We ran AM05 on Rh3PtGa2 (P2/m) (+3% biaxial strain in the (001) plane) and found that its N(E) within ~0.2 eV of E_F is 0.764 states/eV per atom.

When Nb2Mo (Cmcm) is calculated with vdW-DF3-opt2, the N(E) within ~0.2 eV of E_F is 0.823 states/eV per atom.

When FeSi (Pm-3m) (at 12 GPa) is calculated with AM05, the N(E) within ~0.2 eV of E_F is 0.358 states/eV per atom and the mean magnitude of the group velocity on the Fermi surface is 2.071 10⁵ m/s.

When Hf₂Nb₂CN₃ (Pmmm) (constrained to the Hf₂Zr₂CN₃ lattice) is calculated with OFR2, the N(E) within ~0.2 eV of E_F is 0.407 states/eV per atom.

We ran AM05 on CoN (F-43m) (at 9 GPa) and found that its N(E) within ~0.2 eV of E_F is 0.680 states/eV per atom and its mean magnitude of the group velocity on the Fermi surface is 5.200 10⁵ m/s.

We ran r2SCAN on Sc2Ru3In (Cmmm) and found that its N(E) within ~0.2 eV of E_F is 0.931 states/eV per atom, its isotropically averaged Drude plasma energy is 5.129 eV and its mean ρ_0 × λ over crystal directions is 9.079 10⁻¹⁶ Ω m².

We ran HSE06 on Y2RuNiZn (Imm2) (+1% biaxial strain in the (001) plane) and found that its N(E) within ~0.2 eV of E_F is 0.469 states/eV per atom, its strain energy E_s is 2.079 meV/atom and its average in-plane stress (σ_xx + σ_yy)/2 (tensile > 0) is 1.575 GPa.

When MgLa₂N₂ (I4/mmm) is calculated with r2SCAN, the N(E) within ~0.2 eV of E_F is 0.345 states/eV per atom, the isotropically averaged Drude plasma energy is 3.085 eV, the in-plane Drude plasma frequency is 2.268 eV, the c-axis Drude plasma frequency is 4.275 eV, the mean ρ_0 × λ over crystal directions is 25.46 10⁻¹⁶ Ω m² and the product of resistivity and electron mean free path in the ab plane is 43.13 10⁻¹⁶ Ω m².

We ran LDA on PdNiGa (P4/nmm) and found that its N(E) within ~0.2 eV of E_F is 0.522 states/eV per atom.

We ran PBEsol on LaNiAuGa (R3m) and found that its N(E) within ~0.2 eV of E_F is 0.629 states/eV per atom, its mean magnitude of the group velocity on the Fermi surface is 4.457 10⁵ m/s, its Hill shear modulus is 27.63 GPa, its Hill-averaged Young's modulus is 75.52 GPa, its second-order elastic constant C11 is 143.9 GPa and its second-order elastic constant C12 is 79.44 GPa.

When TiGa₂Al (I4/mmm) is calculated with LDA, the N(E) within ~0.2 eV of E_F is 0.416 states/eV per atom and the mean magnitude of the group velocity on the Fermi surface is 4.792 10⁵ m/s.

When Y2PtP (Amm2) (on the lattice of Ca2PtP) is calculated with LDA, the N(E) within ~0.2 eV of E_F is 0.543 states/eV per atom and the mean magnitude of the group velocity on the Fermi surface is 3.447 10⁵ m/s.

When Gd2In (P63/mmc) is calculated with PBEsol, the N(E) within ~0.2 eV of E_F is 1.076 states/eV per atom, the spin polarization near E_F is 38.29 % and the highest spin moment of any atom is 7.421 Bohr magnetons.

When SnSi₃ (P-6m2) is calculated with r2SCAN, the N(E) within ~0.2 eV of E_F is 0.097 states/eV per atom, the Hill shear modulus is 46.82 GPa, the Hill-averaged Young's modulus is 116.5 GPa, the second-order elastic constant C11 is 137.8 GPa, the second-order elastic constant C12 is 52.97 GPa and the second-order elastic constant C13 is 29.91 GPa.

When CaZn₂Ga₄ (I4/mmm) is calculated with PBEsol, the N(E) within ~0.2 eV of E_F is 0.297 states/eV per atom.

We ran r2SCAN+SOC on LiPtIn₂ (Fm-3m) and found that its N(E) within ~0.2 eV of E_F is 0.228 states/eV per atom and its mean magnitude of the group velocity on the Fermi surface is 11.18 10⁵ m/s.